First-principles data

rock-salt MgO, pair made of oxygen-site nitrogen and a magnesium vacancy defect, charge 0, spin 1/2, about Cs symmetry, nucleus: N with 1 O at 1.42 Å and 3 Mg at 2.10 to 2.21 Å, part of the defect and with the most spin / DD-PBE0 on HSE06 geometries (remark: this charge is never the stable one) / ¹⁴N isotropic hyperfine coupling constant: 35.9 MHz / nitrogen-14 anisotropic hyperfine parameter (A∥ − a)/2: 36.2 MHz / e²Qq/h (¹⁴N): -8.25 MHz / N↑ − N↓ in the atom's Voronoi cell: 0.717 electrons
α-cristobalite SiO2(101) with 4.9 Q³ silanols/nm², I atom (in a molecule with no bond to the surface; bonded to 5 F) of intact adsorbed IF5, coverage 0.61 per nm² / HSE06 ΔSCF on r2SCAN+rVV10 geometries (remark: not checked against measurements) / shift in I 3d5/2 core ionisation energy relative to iodine attached to 5 F in IF5 gas: -1.03 eV
ZnO (P63mc), wurtzite structure, in compression along [0001], other stresses relaxed / r²SCAN / elastic modulus E in the small-strain limit: 146 GPa
InMe3 adsorbed on β-Si3N4(0001) with 6.0 Cl and 6.0 NH per nm², coverage 0.67 per nm², intact / r2SCAN+rVV10 (remark: not checked against measurements; at best metastable, as a reacted form is lower in r2SCAN+rVV10) / adsorption energy, defined as E(adsorbate/surface) − E(surface) − E(free adsorbate): -0.45 eV
AlN(10-10), with one OH on each top Al and one H on each top N, recoil ejection of H from the surface, kick along the outward normal to the H atom, which has 1 H-O bond to the surface and is outermost, 0.93 nm² cell at 0 K / r2SCAN molecular dynamics (remark: not checked against measurements) / outward E_kin of H after escape (estimate for 6.419 eV recoil): 0.14 eV / outward E_kin of H after escape (estimate for 8.015 eV recoil): 2.02 eV
ZnF2 (101), reaction Zn(hfac)2* → Zn vacancy + Zn(hfac)2(g) at a top Zn atom (originally bonded to 5 F), 1.32 nm² cell / rev-vdW-DF2//r2SCAN+rVV10 (remark: not checked against measurements; a state may be metastable; a structure isn't fully relaxed) / energy change on desorption of the etch product: 2.47 eV
cubic La2O3 (Ia-3), P on La's site, on the 8a site with 6 O neighbours at a mean 2.45 Å, in the growth that favours it most, with chemical potentials relative to the elements of -0.62 eV for P and -3.02 eV for La / r2SCAN with HSE06 band edges (remark: not checked against measurements) / energy of formation for net charge +2 with the electron chemical potential at the VBM: -3.25 eV / energy of formation for net charge +1 with the electron chemical potential at the VBM: 0.65 eV / energy of formation for net charge 0 with the electron chemical potential at the VBM: 3.31 eV / defect formation enthalpy with the Fermi energy at midgap: 1.67 eV
amorphous InGaZnO4 with 6.9 OH per nm², band of the O-H stretch of hydrogen-bonded OH bonded to two Zn (one mode per cell) at the reacting site before the step O-SiH2(NEt2)* + H2O → O-SiH2(OH)* + HNEt2 (earlier: SiH2(NEt2)2 binds at O-H and loses NEt2 as HNEt2), 1.2 nm² cell / PBEsol (remark: such values missed their lab check in r2SCAN+rVV10; one small patch, and a learned potential made the glass) / harmonic frequency: 3409 cm-1